Calculated properties

perturbation theory (r²SCAN) predicts that AgCdCuSiTe4 (No. 82) has an electronic permittivity, as AMSET was given it of 10.3.
perturbation theory (r²SCAN) predicts that SSeSr2 (No. 166) has an electronic permittivity, as AMSET was given it of 4.5.
perturbation theory (r²SCAN) predicts that Al2BiP (I-42d) has an electronic permittivity, as AMSET was given it of 10.6.
perturbation theory (r²SCAN) predicts that LiCaAs (Pnma) has an electronic permittivity, as AMSET was given it of 7.9.